DFT results

We ran HSE on TiP2Se3S3 (P-3, #147) and found that its calculated Eg^dir is 2.09 eV. We ran r2SCAN+U on VSiF6 (Fm-3m, #225) (remark: the magnetic order is undecided) and found that its largest atomic magnetic moment is 2.31 Bohr magnetons, its saturation magnetisation μ_0M_s is 0.00 T and its FM stabilisation energy against the most favourable competing order is -0.5 meV per magnetic atom. When NaKSO4 (P3m1, #156) is calculated with r²SCAN, the calculated density is 2.72 g cm⁻³, the ΔE vs. competing phases is 14 meV/atom and the cohesive energy is 4.32 eV per atom. We ran r²SCAN on Rb2RuBr6 (I4/mmm) and found that its net magnetic moment μ is 0.00 μ_B/atom. When Sr3N2Te (Pnma, #62) is calculated with HSE, the volume is 24.8 Å³/atom. We ran r²SCAN on Ni3GeB2O12C2 (R-3, #148) (substrate: sapphire(0001)) and found that its in-plane strain ε at the optimal simple epitaxial match with sapphire(0001) is 4.1 %, its misfit strain for the best symmetry-preserving match to sapphire(0001) is 4.1 %, its misfit strain for the best simple symmetry-preserving match to sapphire(0001) is 4.1 % and its area of the smallest cell commensurate with sapphire(0001) at no more than 2% misfit is 235 Å². We ran r2SCAN+rVV10 on MnPS4 (P-1) and found that its net magnetic moment μ is 0.00 μ_B/atom. We ran GGA-PBE on PdBaNaH3 (P63/mmc, #194) and found that its formation enthalpy is -0.43 eV per atom. We ran r²SCAN on AuFe2Mn (Pmma, #51) and found that its volume is 14.2 Å³/atom. When Na2CdSe2 (P-3m1) is calculated with r2SCAN+rVV10, the net magnetic moment μ is 0.00 μ_B/atom. When TmTlTe2 (R-3m, #166) is calculated with GGA-PBE, the volume is 34.5 Å³/atom. When HfCs2Se3 (Cmcm, #63) (no spin) is calculated with GGA-PBE, the volume is 38.5 Å³/atom. When IrFe2Si (P-43m, #215) is calculated with r²SCAN, the calculated density is 11.41 g cm⁻³, the ΔE vs. competing phases is 10 meV/atom, the cohesive energy is 5.67 eV per atom and the D(EF) is 0.25 per eV per atom. When SrBaSiO4 (P3m1, #156) is calculated with r²SCAN, the volume is 15.7 Å³/atom. We ran r2SCAN+rVV10 on BiAuRb2 (P63/mmc, #194) and found that its net magnetic moment μ is 0.00 μ_B/atom. When AlSiTe3 (R-3, #148) (gap: HSE06, wavelength: 589, thickness: 500) is calculated with r2SCAN+rVV10 with independent particles and HSE06's gap, where absorption reaches 1 per μm (remark: by direct transitions alone, 0.29 eV above the indirect gap), the threshold energy hν for an absorption coefficient of 1 per micron is 2.10 eV. When RhLaSr (P-3m1, #164) is calculated with GGA-PBE, the volume is 38.6 Å³/atom. We ran r²SCAN on AlCoFe (P-3m1, #164) and found that its volume is 11.8 Å³/atom. When cubic Ca3N2 is calculated with r²SCAN, the formation enthalpy is -0.95 eV per atom. When Ca3N2 (Ia-3) is measured, the formation enthalpy is -103.2 kcal/mol. We ran the Bethe-Salpeter equation (on r2SCAN's bands) on GaCsO2 (Fd-3m, #227) and found that its BSE binding energy of the lowest singlet exciton is 0.483 eV, its splitting between the lowest singlet and the lowest bright exciton is 292 meV, its total oscillator strength density of the lowest-lying bright exciton is 4.23 per nm³ and its first bright exciton's oscillator strength in its most strongly absorbed polarisation is 4.2 per nm³. When AlCo3Mn4 (Im-3m, #229) is calculated with r²SCAN, the calculated density is 7.29 g cm⁻³, the cohesive energy is 4.06 eV per atom and the D(EF) is 0.51 per eV per atom. We ran r2SCAN+rVV10 on Th5As6Br2 (C2, #5) and found that its calculated density is 8.24 g cm⁻³, its ΔE vs. competing phases is 191 meV/atom, its cohesive energy is 5.54 eV per atom and its D(EF) is 0.02 per eV per atom. When ZrNiKF7 (Cmcm, #63) is calculated with r2SCAN+U (remark: the magnetic order is undecided), the net magnetic moment μ is 0.20 μ_B/atom. We ran an optimally tuned hybrid (PBE-based, with a spin-orbit correction) on AgLuF4 (P-6, #174) and found that its calculated difference between the minimum direct gap and the fundamental gap with the optimally tuned hybrid functional is 0.02 eV.